First-principles data

Task: estimate the DFT-LDA result for CrIr3Ru2 (Amm2) (remark: doubtful: it includes the strain energy of another functional's geometry).
Answer: enthalpy of mixing ΔH_mix from the Amm2 end members CrRu5 and CrIr5 -90.97 meV per atom